Computed values

Compound & System & Method & Remark & Result \\
\hline
clean Ru(0001) & band of the C-O stretch of CO bonded to W (the lower in wavenumber of 2 such; 2 modes per cell) at the reacting site after the step W(CO)6 → W(CO)5* + CO*, 1.0 nm² cell & rev-vdW-DF2 & not checked against measurements; the product may have lower forms & absolute IR intensity A per cell (E-field perpendicular to the surface) 10 km/mol \\
otherwise H-covered Si(001)-2×1 & band of the symmetric Ge-H stretch of GeH3 bonded to Ge (one mode per cell) at the reacting site after the step Ge2H6(g) → Ge2H5* + H* (at the two atoms of one dimer (bare Si and bare Si)), 2.4 nm² cell & rev-vdW-DF2 & not checked against measurements; the product may have lower forms & absolute IR intensity A per cell (E-field perpendicular to the surface) 7.1 km/mol \\
hydroxylated α-Al2O3(0001), with 15.3 bridging OH per nm² & band of the bend of OH bonded to two Al (mixed with the symmetric Mo-O stretch of O bonded to two Al and Mo; the 3rd highest in wavenumber of 3 such; 2 modes per cell) at the reacting site after the step O-H* + (O)2MoF4* → (O)3MoF3* + HF (earlier: MoF6 binds at O-H and loses F as HF, then the grafted group loses F as HF to another O-H), 1.4 nm² cell & r²SCAN+rVV10 & not checked against measurements; the product may have lower forms & absolute IR intensity A per cell (E-field perpendicular to the surface) 49 km/mol \\
bare β-Si3N4(0001) & band of the C-H stretch of CH3 bonded to Si (the lower in wavenumber of 2 such; one mode per cell) at the reacting site after the step SiMe3(NMe2) → SiMe3* + NMe2*, 1.5 nm² cell & r²SCAN+rVV10 & not checked against measurements; the product may have lower forms & absolute IR intensity A per cell (E-field perpendicular to the surface) 6.9 km/mol \\
hydroxylated ($\bar{1}$11) surface of monoclinic HfO$_{2}$ with 2.3 terminal OH/nm² and 2.3 bridging OH/nm² & band of the skeletal bend at Mo bonded to four F and three O (mixed with the Mo-F stretch of F bonded to Hf and Mo; skeletal bend at Hf bonded to two F and six O; one mode per cell) at the reacting site after the step O-MoF5* + H2O → O-MoF4(OH)* + HF (earlier: MoF6 binds at O-H and loses F as HF), 1.3 nm² cell & DFT-PBEsol & not checked against measurements; other bonds also changed, which the equation doesn't show; the product may have lower forms; less sure, as it couples to atoms that were held; rough, from few k-points & IR intensity per cell summed over both in-plane directions 42 km/mol \\
amorphous SiO2 with 4.1 OH per nm² & band of the Si-O stretch of OH bonded to Si (mixed with the bend of OH bonded to Si; the 3rd highest in wavenumber of 3 such; one mode per cell) at the reacting site after the step O-H* + O-Ru(C5H5)* → (O)2Ru* + CpH (earlier: RuCp2 binds at O-H and loses Cp as CpH), 1.5 nm² cell & r²SCAN+rVV10 & not checked against measurements; one small patch, and a learned potential made the glass; the product may have lower forms & absolute IR intensity A per cell (E-field perpendicular to the surface) 1.4 km/mol \\
Ge(100)-(2×1), with one H on each dimer atom & band of the C-H stretch of CH3 bonded to N (the lower in wavenumber of 2 such; one mode per cell) at the reacting site after the step Ge-H* + Hf(NEtMe)4 → Ge-NEtMe* + HfH(NEtMe)3, 1.3 nm² cell & DFT-PBEsol & not checked against measurements; the product may have lower forms & absolute IR intensity A per cell (E-field perpendicular to the surface) 11 km/mol \\
adsorbate-free monoclinic ZrO$_{2}$($\bar{1}$11) & band of the Mo-O stretch of O bonded to Mo and Zr (the lower in wavenumber of 2 such; one mode per cell) at the reacting site after the step MoO2Cl2 → MoO2Cl* + Cl*, 1.3 nm² cell & DFT-PBEsol & not checked against measurements; the product may have lower forms & absolute IR intensity A per cell (E-field perpendicular to the surface) 19 km/mol \\